Calculated properties

| crystal | symmetry | system | theory | remark | result |
|---|---|---|---|---|---|
| gaseous c-Si5H10 | - | name: cyclopentasilane | G0W0@ωB97X-D3(BJ)//ωB97X-D3(BJ) | - | binding energy of occupied level 7 (counted from the highest, with levels of like energy grouped) 13.2 eV; binding energy of occupied level 8 (counted from the highest, with levels of like energy grouped) 15.9 eV; binding energy of occupied level 9 (counted from the highest, with levels of like energy grouped) 17.7 eV; binding energy of occupied level 10 (counted from the highest, with levels of like energy grouped) 19.2 eV |
| the reaction Ru(EtCp)(dmpd)* → Ru(cyclo[C(CH2CH3)CCHCHCH])(dmpd)* + H* on Ru(10-15) precovered with 5.9 CO per nm² | - | 1.69 nm² cell, dmpd: 2,4-dimethylpentadienyl | harmonic transition-state theory on optB88-vdW//rev-vdW-DF2 | the same calculation in rev-vdW-DF2 missed its lab check on clean surfaces' barriers; the barrier may be too high, as the path starts above the reactants' lowest state; may be too fast, as any rise to the separated fragments isn't counted | log10 of the forward rate constant in s⁻¹ (200 °C) -3.3; log10 of the forward rate constant in s⁻¹ (300 °C) -0.3; log10 of the forward rate constant in s⁻¹ (400 °C) 1.9 |
| aluminum nitride (AlN) | - | Hf–S complex (HfAl–SN), charge 0, spin 1, about C3v symmetry, nucleus: Al with 4 N at 1.89 to 1.93 Å, 4.39 Å from the atom with the most spin | hybrid DFT (HSE06) | the isotropic part lacks core polarization | isotropic ²⁷Al hyperfine coupling a -2.08 MHz; axial ²⁷Al hyperfine coupling b (A∥ = a + 2b) -0.12 MHz |
| a-Hf2Si2O5N2 | - | reaction Si-O + HCl → Si-Cl + H-O of one molecule with one Si-O bond, at the bond with the lowest TS energy found | r²SCAN+rVV10 | barely checked against measurements; a learned potential made the glass; probably about 0.2 eV too low, to judge by coupled cluster on molecules; the search is unsure in glasses with a metal; the molecule may have easier ways to react; the attacked bond doesn't fully break; a higher saddle may lie on the way; includes the molecule's move from another atom, where it may react more easily | activation barrier (from the molecule's lowest state beside the bond) 0.39 eV |
| S adatom on Rh(100) | - | - | DFT-PBEsol | not checked against measurements | adsorption energy from the free atom (negative if bound) -6.672 eV |
| β-Ga2O3 | C2/m | In on Ga's site next to In on Ga's site, charge 0, on the Ga site with 6 O at 1.94 to 2.07 Å | DFT (r2SCAN) | such values missed their lab check, which had only other elements | initial-state Ga 2p binding-energy shift from the perfect crystal (mean over 2 atoms 2.7 Å from the defect's centre) -0.04 eV; initial-state Ga 2p binding-energy shift from the perfect crystal (mean over 2 atoms 4.1 Å from the defect's centre) -0.04 eV |
| gaseous TiEt | - | name: ethyltitanium | binary-encounter-Bethe (BEB) theory on G0W0 levels//ωB97X-D3(BJ) | not checked against measurements | total electron-impact ionization cross section at 8 eV 0.513 Å²; total electron-impact ionization cross section at 10 eV 1.52 Å²; total electron-impact ionization cross section at 12 eV 2.48 Å²; total electron-impact ionization cross section at 15 eV 4.20 Å²; total electron-impact ionization cross section at 20 eV 6.81 Å²; total electron-impact ionization cross section at 30 eV 9.98 Å² |
| an As dangling bond (backed by two Ga and one In) near the interface of Al2O3 on In0.5Ga0.5As(110) | - | 1.0 Å into the In0.5Ga0.5As from interface 1, the upper (110) face of In0.5Ga0.5As against Al2O3, total charge 0, reaction: As• + H2O → As-OH + H | HISS | one path at one site in one model; the released atom ends up bonded, not free; an end point may not be fully relaxed; more than one step, with one saddle converged; the path dips below its start; not checked against measurements | forward barrier 1.78 eV |
| amorphous In-Ga oxide (In:Ga = 1:2) | - | O atom (neighbours Ga at 1.91 Å (which has 4 O), Ga at 1.95 Å (4 O), In at 2.15 Å (5 O); 1.7 Å from the defect) at an O vacancy (charge +2; the missing O was bonded to 1 In and 2 Ga; nearest metals Ga at 1.8 Å, In at 2.1 Å, Ga at 2.6 Å, Ga at 3.2 Å and In at 3.3 Å) | LAK on r²SCAN geometries | such values missed their lab check; a learned potential made the glass; includes a lasting rearrangement of the glass | quadrupole coupling C_Q of ¹⁷O 5.75 MHz; field-gradient asymmetry η 0.67 |
| α-cristobalite SiO2(101) with a single-silanol density of 4.9 nm⁻² | - | band of the Si-O stretch of OH bonded to Si (mixed with the motion of the slab's own bonds; 4 modes per cell) at the reacting site before the step Mg-O-H* + HfCl4 → Mg-O-HfCl3* + HCl (earlier: MgCp2 binds at O-H and loses Cp as CpH, then H2O replaces the grafted group's Cp with OH, releasing CpH), 1.6 nm² per periodic cell | rev-vdW-DF2 | not checked against measurements; other bonds also changed, which the equation doesn't show | infrared intensity (per cell, field normal to the surface) 310 km/mol |
| HfO2/SiO2 on Si0.75Ge0.25(001) pseudomorphically strained to Si | - | Si atom (bonded to 1 H at 1.49 Å, 2 O at 1.63 Å and 1 Ge at 2.46 Å; bonded to the added H; 0.5 Å into the amorphous SiO2 from the Si0.75Ge0.25/SiO2 interface at the channel's upper face) at interstitial H (charge 0; spin moment 1 μB; 1.4 Å into the amorphous SiO2 from the Si0.75Ge0.25/SiO2 interface at the channel's upper face) in a stack | HSE06 ΔSCF | atoms' shifts narrowly missed their lab check; one small model of the interface; the alloy is an ordered stand-in; the mean of any spin-split line; the frozen core made Si's shifts 12% too large in test molecules; includes this model's interface dipole | core-level Si 2p binding-energy shift (relative to the mean line inside the Si0.75Ge0.25 without the defect) 2.11 eV |
| near-interface Si dangling bond (three N neighbours) with an extra S, Si3N4 on polar-face GaN | - | 1.0 Å from the N-face GaN (000-1) interface (interface 2) into the amorphous Si3N4 | hybrid DFT (HSE06) | one site in one model; the site was built around H, so may be tight; a lower structure may be missing; the passivant also bonds to other atoms; its rebonding leaves an atom further out short of a bond; not checked against measurements | passivation reaction energy (negative if exothermic) exchanging atoms with orthorhombic S8 (Fermi level at mid-gap of GaN) 0.33 eV; passivation reaction energy (negative if exothermic) from H2S, releasing H2 (Fermi level at mid-gap of GaN) 0.75 eV |
| (111)-oriented bixbyite In2O3 with a clean surface | - | reaction In(SCH3)* + CH3SH(g) → In(SCH3)2* + H* (on O) at a top In atom (originally bonded to 5 O), 1.78 nm² slab cell | rev-vdW-DF2//r²SCAN+rVV10 | not checked against measurements; a state may be metastable | reaction energy of the ligand's uptake -0.79 eV |
| magnesium oxide (MgO) | - | C substituting for O (CO), charge +4, C3v symmetry, local vibrational mode: the 2nd highest of 2, 2-fold degenerate | HSE06 at r²SCAN's lattice | its lab check passed, but had no case like this | harmonic wavenumber 921 cm-1 |
| a regular As-As bond with added 2 H near the interface of Al2O3 on As-terminated GaAs(001) | - | 1.0 Å into the GaAs from interface 1, the upper As-terminated (001) face of GaAs against Al2O3 | hybrid DFT (HSE06) | one site in one model | net spin moment (charge state +1) 1 μB; largest Hirshfeld spin of one atom, on As (charge state +1) 0.71 μB |
| rhombohedral yttrium oxyfluoride | - | Co substituting for Y (CoY) | hybrid DFT (HSE06) | this method missed its lab check on levels | zero phonon line (electron capture at charge 0) 4.16 eV; relaxation energy (electron capture at charge 0) 1.57 eV; mean phonon energy (electron capture at charge 0) 63 meV; lower bound on the Huang Rhys factor (electron capture at charge 0) 25.0; classical barrier to nonradiative capture (electron capture at charge 0) 1.07 eV; emission peak if radiative (electron capture at charge 0) 2.59 eV |
| hydrogen in-diffusion at the ferromagnetic cobalt(0001) surface | - | weakest-bound adatom at 14.7 H/nm² coverage (7 per cell), other adatoms staying on the surface, most stable surface site → most stable site within 2.15 Å below the surface, tunneling neglected | BEEF-vdW + harmonic transition-state theory on rescaled rev-vdW-DF2 geometries and vibrations | not checked against measurements; the saddle leads to a state with another adatom moved | log10 of the rate constant in s⁻¹ (200 °C) 4.8; log10 of the rate constant in s⁻¹ (300 °C) 6.3; log10 of the rate constant in s⁻¹ (400 °C) 7.3 |
| reconstructed clean m-HfO2(001) surface, subsequently with O exchanged for 2 Br (0.9 per nm²) | - | recoil ejection of HfBr from the surface, outward-normal kick to the whole HfBr group incl. shared ligands, 5 Hf-O and 2 Br-Hf bonds to the surface, Hf 1.92 Å below the highest atom, 1.06 nm² cell, 0 K, one trajectory, 20.49 eV recoil | r²SCAN molecular dynamics | - | gain in potential energy (at 14.5 fs) 1.63 eV; gain in potential energy (at 28.95 fs) 3.54 eV; gain in potential energy (at 41.56 fs) 4.95 eV; gain in potential energy (at 57.33 fs) 6.44 eV; gain in potential energy (at 76.38 fs) 7.89 eV; gain in potential energy (at 94.59 fs) 9.60 eV |
| amorphous Ga-Zn oxide (Ga:Zn = 1:5) | - | O atom (neighbours Zn at 1.84 Å (which has 4 O), Zn at 1.98 Å (4 O), Zn at 1.99 Å (4 O), Zn at 2.09 Å (4 O)), defect-free, quenched sample 5 | r²SCAN ΔSCF | not checked against measurements; a learned potential made the glass | core-level O 1s binding-energy shift (relative to its element's mean in the defect-free film) -0.13 eV |
| O_i in a-In-Ga-O (In:Ga = 3:1) | - | at a site where it relaxes in charge state 0 to a peroxide ion, with O–In bonds of 2.09 and 2.23 Å on one O and 2.20 and 2.22 Å on the other | hybrid DFT (HSE06) | a learned potential made the glass; not checked against measurements, and a related check on crystals missed; a single hole may be bound too weakly; one site in one model | transition level below conduction band (-1/-2) 1.04 eV; transition level above valence band (-1/-2) 1.17 eV |
| amorphous oxide of In and Ga in the atomic ratio 1:5 | - | O atom (bonded to 1 In and 2 Ga; 2.52 Å from the defect) at interstitial H (charge -1; as H on metal; nearest metals In at 1.7 Å, Ga at 2.3 Å, Ga at 2.7 Å, Ga at 2.9 Å and Ga at 3.0 Å) | DFT (r2SCAN) | such values missed their lab check; a learned potential made the glass; usually not the lowest form at this charge; includes a lasting rearrangement of the glass; the sign means little, as η is near 1 | quadrupole coupling C_Q of ¹⁷O -5.03 MHz; field-gradient asymmetry η 0.96 |
| Al8SbAs7 | F-43m, #216 | Cr in an interstitial position (Cr_i), chemically ordered alloy | hybrid DFT (HSE06) | a lower state may be missing; less sure for a partly filled d or f shell; a charge may not be stable; this method missed its lab check | transition level above valence band (+2/+1) 0.03 eV; transition level below conduction band (+2/+1) 1.63 eV |
| elementary step SiH2I2* → SiH2I* + I* on NbSi2(10-12) (Si termination) with N(CH3)2 pre-adsorbed at 3.9 per nm² | - | slab cell with a surface area of 1.53 nm² | harmonic transition-state theory on r²SCAN+rVV10//rev-vdW-DF2 | the same calculation in rev-vdW-DF2 missed its lab check on clean surfaces' barriers; the layer rearranges into a higher form than its reference, and a lower one may exist; only an estimate, as no saddle converged | log10 of the backward rate constant in s⁻¹ (300 °C, per site at unit coverages) -3.8 |
| amorphous In-Ga-Zn oxide (In:Ga:Zn = 5:1:6) | - | H atom (of a hydroxyl; nearest O at 0.970 and 2.19 Å; its O has Zn at 2.04 Å (which has 4 O), Zn at 2.22 Å (5 O), In at 2.52 Å (6 O)) at interstitial H (charge +1; as a hydroxyl; nearest metals Zn at 2.4 Å, Ga at 2.6 Å, Zn at 2.6 Å, Zn at 2.7 Å and In at 2.8 Å) | DFT (r2SCAN) | such values missed their lab check, which had only other elements; a learned potential made the glass | quadrupole coupling C_Q of ²H 0.289 MHz; field-gradient asymmetry η 0.02 |
| solid Mg2(C9H20NSi)4 (C9H20NSi has SMILES C[Si](C)(C)[N-]C1CCCCC1) | - | 1 formula unit per primitive cell of the P-1 molecular crystal | rev-vdW-DF2 | - | mean Mg-N bond length 2.075 Å; mean bridged Mg-Mg distance 2.938 Å; shortest intermolecular H-H contact 2.18 Å; shortest intermolecular C-H contact 2.80 Å; shortest intermolecular C-C contact 3.61 Å |
| ZrSiO4 | I41/amd | Al on Si's site next to F on O's site, charge 0 | DFT (r2SCAN) | such values missed their lab check | initial-state O 1s binding-energy shift from the perfect crystal (one atom 2.0 Å from the defect's centre) -0.41 eV; initial-state O 1s binding-energy shift from the perfect crystal (mean over 2 atoms 2.2 Å from the defect's centre) -0.62 eV; initial-state O 1s binding-energy shift from the perfect crystal (mean over 2 atoms 3.0 Å from the defect's centre) 0.06 eV; initial-state O 1s binding-energy shift from the perfect crystal (mean over 2 atoms 3.1 Å from the defect's centre) 0.09 eV; initial-state O 1s binding-energy shift from the perfect crystal (one atom 3.3 Å from the defect's centre) 0.03 eV; initial-state O 1s binding-energy shift from the perfect crystal (mean over 2 atoms 3.7 Å from the defect's centre) 0.07 eV |
| CH3-precovered (7.2 nm⁻²), Al-terminated Al3Ta(110) with adsorbed Al(C2H5)3 | - | slab cell with a surface area of 1.4 nm² | rev-vdW-DF2 | it may split as it lands; the layer has a lower arrangement that the search missed | longest Al-C bond length within the adsorbate 2.00 Å; longest C-C bond length within the adsorbate 1.54 Å |
| Ruddlesden-Popper Sr5Ti4O13 with 1 Sr replaced by La and 1 Ti replaced by Al per 2 formula units | - | stress-free C2 structure, lowest-energy arrangement identified | HSE06 on r²SCAN+rVV10 geometries | not checked against measurements | calculated band gap 3.18 eV |
| zinc-doped SiGe (F-43m) with a dopant concentration of 7.3×10²⁰ atoms/cm³ (3.12% of the silicon replaced) | - | ordered alloy, periodically repeated neutral dopants, lattice constants fixed at the undoped r2SCAN values, no SOC | TASK on r²SCAN geometries | not checked against measurements | number of free holes per dopant 2 |
| amorphous oxide of Ga and Zn in the atomic ratio 5:1 | - | Ga atom (bonded to 5 O at 1.85 to 2.05 Å), defect-free, melt-quenched sample 6 | HSE06 on r²SCAN geometries | such values missed their lab check; a learned potential made the glass | quadrupole coupling C_Q of ⁷¹Ga -15.0 MHz |
| cobalt disilicide (CoSi2) | Fm-3m, #225 | Sb diffusing interstitially | optB86b-vdW on r²SCAN geometries | not checked against measurements; a lower, disordered structure isn't counted | migration barrier (in all three dimensions) 2.11 eV; solution energy at the highest saddle (against bulk Sb) 5.83 eV |
| gallium nitride (GaN) | - | Mn–Li complex (Mn_Ga–Li_i), charge 0, spin 5/2, about Cs symmetry, nucleus: Ga with 4 N at 1.93 to 1.96 Å, 3.14 Å from the atom with the most spin, mean of 2 alike | r²SCAN on HSE06 geometries | the isotropic part lacks core polarization; in a test radical the isotropic part was over 25% off the all-electron value | isotropic ⁶⁹Ga hyperfine coupling a 7.74 MHz; axial ⁶⁹Ga hyperfine coupling b (A∥ = a + 2b) 0.56 MHz |